DFT results

With r2SCAN+D4, we obtain for lithium tetrahydridoborate (LiBH4) in #216 a net spin moment of 0.00 μ_B/atom.
Calculations on Na2TiS3 in #12 with rev-vdW-DF2 yield a net spin moment of 0.00 μ_B/atom.
Calculations on FeInF6 in #148 with r²SCAN yield a net spin moment of 0.00 μ_B/atom.
Calculations on tetragonal yttrium oxide fluoride with HSE06 yield a net spin moment of 0.00 μ_B/atom.
Calculations on Ba2CoRuO6 in #186 with r2SCAN+U yield a net spin moment of 0.00 μ_B/atom.
Calculations on TmMg9 in #83 with r²SCAN (remark: 4f moments left out) yield a net spin moment of 0.00 μ_B/atom.
Calculations on Ag5Pb2O6 in C2/m with r²SCAN yield a net spin moment of 0.00 μ_B/atom.
With r²SCAN, we obtain for LaBe3As3 in P-31m a net spin moment of 0.00 μ_B/atom.
Calculations on Cs2CdRuTe4 in #121 with r2SCAN+rVV10 yield a net spin moment of 0.00 μ_B/atom.
With r²SCAN, we obtain for Mn2Fe2SiP in #6 a net spin moment of 1.53 μ_B/atom.
Calculations on CsNbI4Cl2 in #12 with HSEsol yield a net spin moment of 0.00 μ_B/atom.
With r²SCAN, we obtain for ordered Na0.5Li0.5VO3 in #5 a net spin moment of 0.00 μ_B/atom.
Calculations on K3(SeO4)F in #140 with r²SCAN yield a net spin moment of 0.00 μ_B/atom.
Calculations on NaCaSbO4 in #13 with r²SCAN yield a net spin moment of 0.00 μ_B/atom.
With r²SCAN, we obtain for U3Pt7 in #139 a net spin moment of 0.00 μ_B/atom.
Calculations on Sc2O2(SO4) in #81 with r²SCAN yield a net spin moment of 0.00 μ_B/atom.
With r²SCAN, we obtain for CsCuPdF6 in #74 a net spin moment of 0.00 μ_B/atom.
With r2SCAN+D4, we obtain for bismuth(III) chloride (BiCl3) in #11 a net spin moment of 0.00 μ_B/atom.
Calculations on Eu3Br5Cl in #44 with r2SCAN+rVV10 yield a net spin moment of 2.33 μ_B/atom.
Measurements on ZnO (P63mc) find a saturation moment per atom of 0.0045 μB (298 K, defect-induced magnetism, 480 nm thick film, maximum versus thickness; bulk is diamagnetic, SQUID magnetometry). With GGA-PBE, we obtain for zinc monoxide (ZnO) in #62 a net spin moment of 0.00 μ_B/atom.
Calculations on PrPt5 in #191 with GGA-PBE (remark: 4f moments left out) yield a net spin moment of 0.00 μ_B/atom.
With r²SCAN, we obtain for V2CoB2H in P4/mbm a net spin moment of 0.28 μ_B/atom.
Calculations on LiCuFe2S4 in #7 with r²SCAN yield a net spin moment of 0.00 μ_B/atom.
With HSE06, we obtain for RbScO2 in #194 a net spin moment of 0.00 μ_B/atom.
Calculations on uranium(II) oxide (UO) in #166 with r2SCAN+U yield a net spin moment of 0.00 μ_B/atom.
With GGA-PBE, we obtain for Nb5CoRh2 in #115 a net spin moment of 0.00 μ_B/atom.
Calculations on TiFe2Ge2 in #139 with r²SCAN yield a net spin moment of 1.12 μ_B/atom.
Calculations on HfVO3(AsO4) in R3 with r²SCAN yield a net spin moment of 0.00 μ_B/atom.
With r²SCAN, we obtain for Na2S2O6 in P321 a net spin moment of 0.00 μ_B/atom.
With r2SCAN+rVV10, we obtain for caesium hexafluorogermanate (Cs2GeF6) in #225 a net spin moment of 0.00 μ_B/atom.
With GGA-PBE, we obtain for CrO2Cl2 in #4 a net spin moment of 0.00 μ_B/atom.
Calculations on hexagonal niobium diboride with r²SCAN yield a net spin moment of 0.00 μ_B/atom.